Computed values

Our DFT code (r2SCAN) gives ZnTe–MgTe alloy (3% MgTe) doped with P to 10^18.3 cm⁻³, grown at 1000 °C, anion share 0.55 and a hydrogen partial pressure of 10^0 bar, with a post-growth anneal at 450 °C (remark: an upper limit) a log10 of the compensating charge per cm³ of 12.
r2SCAN+rVV10 gives rock-salt OY a net magnetic moment of 0.00 μB per atom.
r2SCAN+U predicts that AgCdCr2O8 (space group C2/m) has a formation energy of -1.39 eV per atom.
r2SCAN+rVV10 gives Au$_3$CsGa$_2$Sb$_2$ (space group P$\bar{4}$m2, no. 115) a formation energy of -0.19 eV per atom.
PBEsol Born-Oppenheimer dynamics predicts that the Sn recoil in GaSb under −1.15% strain has a displacement threshold of 7.95 eV.
PBEsol interface lineup with HSE06 bulk band edges including spin-orbit coupling predicts that the Zr$_3$Si$_5$/Si junction with Sc-first stacking and 1/3 of plane 2 occupied by Ga at a doping level of 3 × 10²⁰/cm³ has an electron barrier of 0.608 eV.
DFT-r2SCAN predicts that interstitial H in Sc2Zr3Pt3 (space group P63/mcm) has a binding energy of one added H atom of 0.72 eV, a volume that one added H atom takes up of 0.6 Å³ and a change of the cell's net moment with one H atom added of 0.00 μB.
DFT-PBEsol predicts that TiRe4OsN2 (space group P-6m2) has a density of 17.54 g/cm³ and a states at Fermi level of 0.57 per eV per atom.
derived from a search for surface states (r2SCAN+rVV10) gives InLiSe$_2$ (space group R$\bar{3}$m, no. 166) a share of the slab functional's gap that the face keeps of 100 %.
r2SCAN+rVV10, against HSE06's band edges predicts that H in an interstitial position in Bi$_2$Ca$_4$Te (space group I$\bar{4}$2d, no. 122) has a defect's donor level, below the conduction-band bottom of 1.53 eV, an interstitial hydrogen's acceptor level above the valence-band top of 0.17 eV and a defect's deepest level, from the nearer band edge of 0.17 eV.
vdW-DF-cx predicts that YTeCl (space group P21/m) has a formation energy of -1.83 eV per atom.
r2SCAN+rVV10 predicts that Rb$_3$SbTe$_4$ (space group R3c, no. 161) has a density of 4.44 g/cm³, an energy above competing phases of 20 meV/atom and a cohesive energy of 2.73 eV/atom.
DFT-r2SCAN gives As$_2$BaO$_{11}$Ta$_2$ (space group R32, no. 155) a density of 5.86 g/cm³, an energy above competing phases of -15 meV/atom and a cohesive energy of 5.89 eV/atom.
DFT-r2SCAN predicts that the (100) surface of Ca6InSbO2 (space group Fm-3m) has a surface energy of 0.92 J/m².
VASP (PBE) gives ⅓ CH3 + ⅓ CN + ⅓ P on Si(111) at −0.5% strain a grafting energy of 0.00281 eV per site, an ionisation potential of 6.19 eV and an electron affinity of 5.67 eV.
vdW-DF-cx predicts that La2PI2 (space group P-3m1) has a net magnetic moment of 0.00 μB per atom.
VASP (PBEsol) gives GaSb with an AlSb content of 35% and magnesium doping of 10^18.5 cm⁻³, for a growth temperature of 520 °C and an anion share of 0.5 (remark: in holes, at the solubility limit) a log10 of the doping limit per cm³ of 19.44.
VASP (LDA) gives the Hg recoil in GaAs under −2.5% strain a displacement threshold of 10.0 eV, a least electron energy that displaces of 583 keV, a barrier against return of 0.237 eV and a pair's relaxation volume of -10.7 Å³.
rev-vdW-DF2 gives AgPb7I16 (space group C2/m) a volume of 41.3 Å³ per atom.
r2SCAN+rVV10 predicts that LiS$_4$TlZn$_2$ (space group I$\bar{4}$, no. 82) has a volume of 21.1 Å³ per atom.
PBE barriers and bonds in kinetic Monte Carlo predicts that the Al epilayer grown at 0.5 monolayers/s on a −2%-strained Al(100) substrate held at 285 K has a log10 of the islands per cm² of 13.01 and a seed left bare at 1 ML of 9.10 %.
r2SCAN+rVV10 predicts that the (120) surface of Yb3SiO (space group Pnma) has a surface energy of 1.22 J/m².
DFT-PBE gives a (110)-oriented surface of AlLiPt$_2$ (space group Fm$\bar{3}$m, no. 225) a work function of 4.49 eV.
r2SCAN+rVV10 predicts that a (100)-oriented surface of LiRuY$_2$ (space group Amm2, no. 38) has a work function of 2.79 eV.
DFT-r2SCAN gives the (001) surface of Th2SbO2 (space group I4/mmm) a surface energy of 1.10 J/m².
DFT-r2SCAN predicts that GeNdNi (space group P4/nmm, no. 129) (remark: 4f moments left out) has a net magnetic moment of 0.00 μB per atom.
the study of a defect (r2SCAN, against HSE06's band edges) predicts that interstitial H in BaBe2N2 (space group I4/mcm) has a defect's formation energy in mid-gap, under the growth that favours it of 0.60 eV and a formation energy of interstitial H⁺ at the valence-band top of -0.56 eV.
r2SCAN+rVV10 predicts that a (10$\bar{1}$0)-oriented surface of CoIrNa$_2$S$_4$ (space group P$\bar{3}$m1, no. 164) (NM calculation) has a surface energy of 0.93 J/m².
r2SCAN+rVV10 predicts that Na2PdCl4 (space group P21/c) has a net magnetic moment of 0.00 μB per atom.
DFT-PBEsol predicts that GeLa$_2$Pt (space group Amm2, no. 38) has a resistivity at 300 K of a square wire 8 nm wide of 59.2 μΩ cm.
DFT-r2SCAN predicts that PuS (space group R$\bar{3}$m, no. 166) has a largest atomic moment of 4.88 μB, a magnetisation of 0.00 T, a size of the spin polarisation at Fermi level of 0.0 % and a lead of parallel spins over the best other order of -137 meV per magnetic atom.
DFT-r2SCAN predicts that InNa$_3$O$_8$V$_2$ (space group C2/m, no. 12) has a net magnetic moment of 0.00 μB per atom.